Calculated properties

| Crystal | Symmetry | System | Method | Remark | Result |
|---|---|---|---|---|---|
| BiS3Sb | Cm, No. 8 | - | r2SCAN+D3(BJ) | - | formation energy from the elements -0.37 eV atom⁻¹ |
| CsCl-type AgLi | - | (110) face, film 9.0 angstroms in thickness | revPBE | - | electron work function 3.21 eV |
| Ba2O6TiZr | Fm-3m, No. 225 | Ta at the Ti position, on 1 of 4 sublattice sites | PBE | - | a-axis lattice constant 8.292 Å; average bond length at the dopant site (6 nearest neighbors) 2.012 Å; ΔV_atom/V_atom 1.145 % |
| LaYO3 | C2/m | (010) surface, 3.8 Å film | HSE06@PBE | - | calculated energy band gap 4.23 eV |
| In2Ga | I4/mmm | (001) surface, 18.9 Å film | PBE | doubtful: it includes the strain energy of another functional's geometry | specific surface energy 0.31 J/m^2 |
| Bi4S3Te3 | C2/m, No. 12 | two-dimensional structure, layer number N = 1 | PBE+D3(BJ) | - | electron affinity 4.97 eV |
| TiVCo2Si2 | P21/m | (010) surface, 3.6 Å film | PBEsol | - | electron work function 4.71 eV |
| NiBr2 | R-3m | sheet, 3 layers | PBE+D3(BJ) | - | maximum atom-resolved spin moment 1.369 μB |
| sinoite (N2OSi2) | - | (110) face, film 9.4 angstroms in thickness | PBEsol | - | electron affinity 3.09 eV |
| AsGa4P3 | Amm2, No. 38 | - | PBEsol | - | mean atomic volume 20.8 Å³/atom |
| B4Co3FeNi4 | Amm2, No. 38 | - | LAK | doubtful: it includes the strain energy of another functional's geometry | FeNiB–CoNiB mixing energy (Fmmm endmembers as reference) -13.42 meV per atom |
| 3R-CNb2S2 | - | two-dimensional structure, layer number N = 1 | vdW-DF-C09 | - | N(E) within ~0.2 eV of EF 0.287 states/eV per atom |